Calculated properties

compound	space group	case	functional	remark	result
electron-impact fragmentation of Fe(C6H6)(C4H6) gas into the anion Fe(C4H6)⁻ and the cation C6H6⁺	-	ligand: butadiene	r²SCAN-D4//ωB97X-D3(BJ)	not checked against measurements; the double hybrid and the other functionals disagree; a ground state's spin is unsure	minimum energy thermochemically required for the reaction at 0 K 10.84 eV
MgCp2 adsorbed on bare wurtzite ZnO(10-10)	-	coverage 0.75 per nm², intact	RPBE-D3//r²SCAN+rVV10	not checked against measurements; partly dissociated, with a bond stretched by over 18%	Ead (negative values indicate attraction to the surface) -3.17 eV
N on O's site near the interface of amorphous SiO2 on amorphous InGaZnO4	-	6.5 Å into the amorphous InGaZnO4 from interface 1, at a site bonded to 1 Ga + 1 In + 1 Zn	HSE06	one site in one model; this method missed its lab check	Fermi-contact term A_iso for N-14, atom of highest spin density, q = +2 35.9 MHz
clean m-HfO2(-111)	-	one impact of a neutral 25 eV Kr atom, θ = 0°, aim point 0.1 Å from the topmost Hf atom, impact parameters 1.69 Å to O at the top and 0.10 Å to Hf at 0.9 Å below the top, T = 0 K	r²SCAN molecular dynamics	the total energy wasn't well conserved; one trajectory, not a mean	max. recoil energy (target O atoms) 3.12 eV; max. recoil energy (target Hf atoms) 14.47 eV
cuprite red copper oxide	-	zinc incorporated on the copper sublattice (Zn_Cu), spin magnetic moments of 0 and 1 μB in charge states +1 and 0, respectively	HISS	-	mass-weighted lattice relaxation ΔQ between the +1 and 0 charge states 5.65 amu^½ Å; largest atomic displacement between the +1 and 0 charge states 0.51 Å
Ge4SeS3	P-1	B on Ge's site, an ordered alloy, on the 2i site with 2 S + 1 Se neighbours at a mean 2.47 Å, in the growth that favours it most, with chemical potentials relative to the elements of -0.38 eV for B and 0 eV for Ge	r²SCAN+rVV10 with HSE06 band edges	not checked against measurements	defect formation energy of the 0 charge state for EF at the valence band edge 1.80 eV
gas-phase dissociative electron attachment e⁻ + MgCp(SiH3) → MgCp⁻ + SiH3	-	-	r²SCAN-D4//ωB97X-D3(BJ)	not checked against measurements	minimum energy thermochemically required for the reaction at 0 K 1.69 eV
Si(100)-(2×1) with two F atoms per dimer, one at each end	-	Ti atom (in C6H18N3Ti; bonded to 3 N, and to F of the surface) of reacted Ti(NMe2)4 (split into C6H18FN3Ti (with F from the slab, with no bond to the surface) and C2H6N (on Si)), adsorbed at a surface density of 0.85 × 10¹⁴ per cm²	r²SCAN ΔSCF on r²SCAN+rVV10 geometries	its lab check passed, but had no case like this; its calibration, in a metal, may not carry over; other products may be lower; less sure for a transition metal in a compound	EB(Ti 2p3/2) (adsorbate-free surface E_vac = 0, calibrated to one experimental line) 461.77 eV
BN	F-43m	C on N's site next to a vacancy of B, charge 0, spin 1, about C3v symmetry, nucleus: B with 4 N at 1.53 to 1.58 Å, 1.53 Å from the atom with the most spin, mean of 3 alike	r²SCAN on HSE06 geometries	in a test radical the isotropic part was over 25% off the all-electron value	a_iso(¹¹B) -9.50 MHz; A_dip(¹¹B) (A∥ = A_iso + 2A_dip) 1.11 MHz
fluorite PtAl2(110) with 16.2 O atoms per nm², deposited at random and annealed	-	sample-averaged (N = 2), 148 Å² surface area per cell	PBEsol + spin-orbit coupling + Boltzmann transport	the same calculation in r2SCAN missed its lab check on pure metals	diffuse scattering fraction 1 - p (0 for specular scattering) 0.840; thickness-normalized surface resistivity contribution, Δρ·t per surface, thick film, current-direction average 12.98 μΩ cm nm; resistivity increase due to surface scattering times film thickness, per surface, for thick films carrying current along [1-10] 13.57 μΩ cm nm; resistivity increase due to surface scattering times film thickness, per surface, for thick films carrying current along [001] 12.38 μΩ cm nm
amorphous oxide with a metal composition of In:Ga:Zn = 2:1:3	-	In atom (neighbours O at 2.10, 2.12, 2.19, 2.22, 2.22 and 2.29 Å; nearest metal Zn at 2.97 Å; 5.39 Å from the defect) at an O vacancy holding one H (charge 0; as H on metal; the missing O was bonded to 1 In and 2 Zn; nearest metals Zn at 1.9 Å, In at 2.2 Å, Zn at 2.2 Å, In at 2.8 Å and Zn at 3.1 Å)	HSE06 on r²SCAN geometries	a learned potential made the glass; it may ionize in a larger cell; this form is never the stable one in HSE06	atomic s spin population ρs in the PAW sphere 0.003 electrons; l = 1 projected spin population in the atom's PAW augmentation sphere 0.002 electrons; d-orbital spin population in the atom's PAW sphere 0.001 electrons
rearranged form of amorphous Al2O3 with OH, after adsorbing 0.9 HCl per nm²	-	reaction HCl(g) → HCl(surface, split or whole), 1.11 nm² cell	RPBE//r²SCAN+rVV10	not checked against measurements; a rebuilt layer, which a real surface needn't reach; one patch of a glass that a learned potential made	average reaction energy from zero to this coverage -1.13 eV
amorphous In-Zn mixed oxide with a molar In-to-Zn ratio of 1:1	-	In atom (bonded to 6 O; 3.46 Å from the defect) at interstitial H (charge -1; as H on metal; nearest metals In at 1.9 Å, In at 2.0 Å, In at 2.6 Å, In at 3.2 Å and In at 3.5 Å)	LAK on r²SCAN geometries	such values missed their lab check, which had only other elements; a learned potential made the glass; usually not the lowest form at this charge	C_Q (e²qQ/h) of ¹¹⁵In 155 MHz
O diffusion in Mo (bulk)	-	-	r2SCAN	this method missed its lab check; the path in the bulk is nearly flat, and its top is unsure	interstitial O hop barrier 0.02 eV
C-type dysprosium sesquioxide	-	interstitial nickel (Ni_i)	r²SCAN with HSE06 band edges	a lower state may be missing; a further charge may be stable; the carriers may be the host's own; a charge may not be stable	highest stable charge state 4 e
gaseous VCl3(SH)	-	name: trichloro(sulfanyl)vanadium	binary-encounter-Bethe (BEB) theory on G0W0 levels//ωB97X-D3(BJ)	not checked against measurements	total electron impact ionisation cross-section at 70 eV 17.5 Å²; total electron impact ionisation cross-section at 100 eV 16.9 Å²; total electron impact ionisation cross-section at 200 eV 13.2 Å²; total electron impact ionisation cross-section at 500 eV 7.67 Å²; total electron impact ionisation cross-section at 1000 eV 4.62 Å²
amorphous In-Ga mixed oxide with a molar In-to-Ga ratio of 1:1	-	O atom (neighbours In at 2.22 Å (which has 5 O), In at 2.24 Å (5 O), Ga at 2.24 Å (5 O), In at 2.30 Å (5 O); 2.42 Å from the defect) at an O vacancy (charge +2; the missing O was bonded to 2 In and 1 Ga; nearest metals In at 1.9 Å, In at 2.3 Å, Ga at 2.6 Å, Ga at 3.1 Å and In at 3.2 Å), broadened by 1 eV, energy scale aligned to the experimental peak of ZnO	LAK with a full core hole on r²SCAN geometries	such values missed their lab check; a learned potential made the glass	O K-edge absorption threshold (taken at a cross-section of 0.25 Mb) 531.12 eV; centroid energy of the O K-edge absorption spectrum between 528 and 548 eV 537.85 eV; O K-edge XAS peak position (1st of 2 peaks) 532.3 eV; O K-edge photoabsorption peak location (no. 2 of 2) 535.4 eV
gallium mononitride	-	nitrogen self-interstitial complexed with boron incorporated on the gallium sublattice (N_i–B_Ga), charge -1, Cs symmetry, local vibrational mode: the 2nd highest of 10, shared by the defect's N and B	RPBE at r²SCAN's lattice	-	ν_harm 887 cm⁻¹
amorphous In-Ga mixed oxide with a molar In-to-Ga ratio of 1:2	-	O atom (bonded to 1 In and 2 Ga; 3.85 Å from the defect) at an O vacancy (charge 0; the missing O was bonded to 3 Ga; nearest metals Ga at 1.5 Å, In at 2.2 Å, Ga at 2.8 Å, Ga at 2.9 Å and Ga at 3.4 Å)	HSE06 on r²SCAN geometries	such values missed their lab check; a learned potential made the glass	C_Q (e²qQ/h) of ¹⁷O 5.78 MHz
cubic yttrium sesquioxide	Ia-3, cubic	tin incorporated on the yttrium sublattice (Sn_Y), Y site type: 6 × O at mean 2.28 Å, spin polarization 0 μB at q = +1 and 1 μB at q = 0	HSE06	one charge is never the lowest (negative U); such values missed their lab check	relaxation energy in charge state +1, from the equilibrium geometry of charge state 0 1.57 eV; S (q = +1, from the q = 0 geometry) 27; effective phonon frequency ħΩ for charge state +1 in the +1/0 configuration coordinate diagram 56 meV; effective phonon frequency ħΩ for charge state 0 in the +1/0 configuration coordinate diagram 44 meV
[V(H3SiO4)(H2O)5]2+ cation in aqueous media	-	octahedral, triplet, ligand bound by 1 O, protonated at O ×3; ligand, in any protonation state: silicate	B3LYP-D4/C-PCM with no outer waters	-	max. harmonic vib. freq. 3816 cm⁻¹
aluminium nitride	-	titanium incorporated on the aluminum sublattice complexed with scandium incorporated on the aluminum sublattice (Ti_Al–Sc_Al), charge -1, spin 1, about Cs symmetry, nucleus: Sc with 4 N at 2.05 to 2.09 Å, part of the defect, 2.85 Å from the atom with the most spin	PBEsol on HSE06 geometries	transition-metal guests' couplings missed their lab check; the orbital term is left out, and may be large	a_iso(⁴⁵Sc) -6.50 MHz; anisotropic hyperfine constant b of ⁴⁵Sc (A∥ = a + 2b) 4.54 MHz
a shorted capacitor of polar (Pca21) HfO2 (001) between Mo(110) electrodes	-	8 cation planes thick, bcc Mo strained to fit the film, abrupt single-domain model, polarization counted from cubic fluorite, with 1/2 H added for each outermost cation at its top interface, polarized toward the top interface, at the interface that the polarization points toward	r²SCAN+rVV10	not checked against measurements	interlayer spacing between the last cation layer of the film and the first electrode layer 2.61 Å; electrode rumpling (first atomic layer) 0.34 Å; electrode Bader charge (half nearest the interface) 1.26 e/nm²; mean Bader charge on the outermost hydrogen atoms of the film -0.51 e; mean Bader charge on the outermost oxygen atoms of the film -1.26 e; signed distance from the film's outermost cation plane to its outermost hydrogen atom (outward positive) 1.37 Å
A-lanthanum sesquioxide	-	yttrium incorporated on the lanthanum sublattice (Y_La), charge -1, spin 1/2, about Cs symmetry, nucleus: La with 7 O at 2.31 to 2.76 Å, 3.95 Å from the atom with the most spin, mean of 2 alike	PBEsol on HSE06 geometries	hardly checked against measurements for such a metal; the defect's images may have set the spin's place; the orbital term is left out, and may be large; the isotropic part lacks core polarization	¹³⁹La isotropic hyperfine coupling constant 14.8 MHz; anisotropic HF constant b of ¹³⁹La (defined by A∥ = a + 2b) 0.35 MHz